r2SCAN run on Hf2Mn3Ir (11-20) [R-3m] finished: surface energy γ = 2.21 J/m2
r2SCAN run on NdScGe [I4/mmm] (remark: 4f levels left out) finished: computed energy gap = 0.00 eV
HSE06 run on KAg15Ga16Se24S8 [P1] finished: average volume per atom = 24.5 Å^3/atom
r2SCAN run on CoRu7 [P-6m2] finished: bulk modulus K = 313 GPa
r2SCAN+rVV10 run on SrAg6Ga2 [P4/mmm] finished: elongation ratio of the Wulff shape = 1.01, flatness of the equilibrium crystal shape = 1, percentage of total facet area from the dominant form in the equilibrium morphology = 31 %, weighted surface energy of the Wulff shape = 1.119 J/m2, E_f of a 5 nm nanoparticle = 0.000 eV atom⁻¹, sphericity of the Wulff shape = 0.97
r2SCAN run on Ta5Mo2 [C2/m] finished: elongation ratio of the Wulff shape = 1.01, flatness of the equilibrium crystal shape = 1.01, weighted surface energy of the Wulff shape = 2.84 J/m2, E_f of a 5 nm nanoparticle = 0.246 eV atom⁻¹, sphericity of the Wulff shape = 0.95
r2SCAN run on Zr3GeO [Cmcm] finished: bulk modulus K = 159 GPa
r2SCAN run on TiRe (310) [Pm-3m] finished: surface energy γ = 3.03 J/m2
r2SCAN+rVV10 run on DyPt2In [P63/mmc] finished: formation enthalpy = -1.09 eV atom⁻¹
HSE06 run on Sr5B4TeO14 [P4/mnc] finished: net magnetization = 0.00 μB/atom
r2SCAN run on La31Sb [Pm-3m] finished: net magnetization = 0.00 μB/atom
r2SCAN+rVV10 run on ordered MgTe0.5Se0.5 [R3m], cobalt interstitial (Co_i) finished: Co–host binding energy for a single guest atom = -2.99 eV, partial atomic volume of a single added Co atom = 4.6 Å³, difference in total cell magnetic moment (with minus without one interstitial Co atom) = 3 Bohr magnetons